DFT-PBEsol predicts that As2 In6 N1 P1 Sb2 in Cm (ε$_{biax}$ = +2.4% in the (001) plane) has a mean density of states in a window of roughly ±0.4 eV centred on E$_{F}$ of 0.151 states/eV per atom, an energy relative to the unstrained structure of 7.237 meV/atom and an avg. in-plane stress (+ = tension) of 1.740 GPa.

DFT (r2SCAN) predicts that Cd2 Mg1 Se5 Sn2 in R3m (ordered R3m structure with 20% unlike-atom pairs) has a mean density of states in a window of roughly ±0.4 eV centred on E$_{F}$ of 0.046 states/eV per atom.

DFT-PBEsol gives Ag5 O4 Sb1 Te1 in P4/nmm a mean density of states in a window of roughly ±0.4 eV centred on E$_{F}$ of 0.090 states/eV per atom.

BEEF-vdW gives Pt1 Se8 Sn2 Ta1 in P3m1 a mean density of states in a window of roughly ±0.4 eV centred on E$_{F}$ of 0.220 states/eV per atom.